Computed values

With r2SCANh, we obtain for Fe2OCl4 (P-1) a maximum atomic magnetic moment μ_max of 3.55 Bohr magnetons, a volume magnetization μ0M of 0.00 T and a lowest energy among non-FM spin configurations, referenced to FM of -202 meV per magnetic atom.

With r2SCAN, we obtain for MnFeB (Ima2, #46) a maximum atomic magnetic moment μ_max of 2.56 Bohr magnetons, a volume magnetization μ0M of 1.98 T, a spin polarization ratio at the Fermi energy (absolute value) of 6 % and a lowest energy among non-FM spin configurations, referenced to FM of 86 meV per magnetic atom.

Calculations on Co3Mn2O6(OH)4 (Cm, #8) with r2SCAN+rVV10 yield a maximum atomic magnetic moment μ_max of 3.20 Bohr magnetons, a volume magnetization μ0M of 0.00 T and a lowest energy among non-FM spin configurations, referenced to FM of -47 meV per magnetic atom.

Calculations on YFeNi (Imma, #74) with r2SCAN yield a maximum atomic magnetic moment μ_max of 2.68 Bohr magnetons, a volume magnetization μ0M of 0.57 T, a spin polarization ratio at the Fermi energy (absolute value) of 31 % and a lowest energy among non-FM spin configurations, referenced to FM of 23 meV per magnetic atom.

Calculations on LiGdO2 (C2/m, #12) with r2SCAN yield a maximum atomic magnetic moment μ_max of 6.87 Bohr magnetons, a volume magnetization μ0M of 0.00 T and a lowest energy among non-FM spin configurations, referenced to FM of -4 meV per magnetic atom.

Calculations on KCuZnF6 (R-3) with r2SCAN yield a maximum atomic magnetic moment μ_max of 1.20 Bohr magnetons, a volume magnetization μ0M of 0.00 T and a lowest energy among non-FM spin configurations, referenced to FM of -41 meV per magnetic atom.

Calculations on KBaWMoO6 (F-43m, #216) with r2SCAN+U yield a maximum atomic magnetic moment μ_max of 1.63 Bohr magnetons, a volume magnetization μ0M of 0.00 T and a lowest energy among non-FM spin configurations, referenced to FM of -88 meV per magnetic atom.

With r2SCAN, we obtain for Eu2AgAuSb2 (P-6m2, #187) a maximum atomic magnetic moment μ_max of 6.91 Bohr magnetons, a volume magnetization μ0M of 1.01 T, a spin polarization ratio at the Fermi energy (absolute value) of 90 % and a lowest energy among non-FM spin configurations, referenced to FM of 3 meV per magnetic atom.

Calculations on Rb2Fe2O3Se (R32, #155) with r2SCAN yield a maximum atomic magnetic moment μ_max of 3.39 Bohr magnetons, a volume magnetization μ0M of 0.00 T and a lowest energy among non-FM spin configurations, referenced to FM of -508 meV per magnetic atom.

With r2SCAN, we obtain for CaCrSiO4 (C2/c, #15) a maximum atomic magnetic moment μ_max of 3.00 Bohr magnetons, a volume magnetization μ0M of 0.00 T and a lowest energy among non-FM spin configurations, referenced to FM of -19 meV per magnetic atom.

With r2SCAN, we obtain for Ti2Sb (I4/mmm, #139) a maximum atomic magnetic moment μ_max of 0.58 Bohr magnetons, a volume magnetization μ0M of 0.00 T, a spin polarization ratio at the Fermi energy (absolute value) of 0.0 % and a lowest energy among non-FM spin configurations, referenced to FM of -15 meV per magnetic atom.

When MnO (Fm-3m) is measured, the ordered moment is 5 μB (for Mn, neutron diffraction). Calculations on MnO (Pmmn, #59) with r2SCAN+U yield a maximum atomic magnetic moment μ_max of 4.00 Bohr magnetons, a volume magnetization μ0M of 0.00 T and a lowest energy among non-FM spin configurations, referenced to FM of -160.3 meV per magnetic atom.

Calculations on Cu3TiO4 (P-1, #2) with r2SCAN yield a maximum atomic magnetic moment μ_max of 0.61 Bohr magnetons and a volume magnetization μ0M of 0.00 T.

With r2SCAN, we obtain for Cu3MnFeS4 (F-43m) a maximum atomic magnetic moment μ_max of 3.91 Bohr magnetons, a volume magnetization μ0M of 0.00 T and a lowest energy among non-FM spin configurations, referenced to FM of -331 meV per magnetic atom.

Calculations on KMg2NiH8 (P-3m1) with r2SCAN yield a maximum atomic magnetic moment μ_max of 0.20 Bohr magnetons, a volume magnetization μ0M of 0.03 T, a spin polarization ratio at the Fermi energy (absolute value) of 1 % and a lowest energy among non-FM spin configurations, referenced to FM of 5 meV per magnetic atom.

Calculations on Cr3O8 (P-1) with r2SCAN+U yield a maximum atomic magnetic moment μ_max of 1.62 Bohr magnetons, a volume magnetization μ0M of 0.00 T and a lowest energy among non-FM spin configurations, referenced to FM of -6 meV per magnetic atom.